## orthorhombic SnSiO₄ [Cmmm, no. 65]
vdW-DF-cx results
volume: 10.2 Å^3/atom

## orthorhombic Zr₂SiGe₃ [Amm2, no. 38]
DFT (r2SCAN) results
density of states within about 0.4 eV of the Fermi energy: 0.709 states/eV per atom